Calculated properties

[PBE+D3] antimony trisulfide (No. 166), ultrathin sheet, 2-layer stack: VBM depth below vacuum = 5.82 eV